Computed values

PET-OMat-S (machine-learned potential) run on SnSi3 (P3m1) finished: mean atomic volume = 23.9 Å³/atom
DFT (PBEsol) run on YSc2Ga3N6 (C2, #5) finished: mean atomic volume = 10.9 Å³/atom
MACE-MPA-0 (machine-learned potential) run on ordered Al0.5Ga0.5 (P4/mmm, #123) finished: mean atomic volume = 17.2 Å³/atom
PBE+D3(BJ) run on Li2PbGeTe4 (I-4) finished: mean atomic volume = 33.9 Å³/atom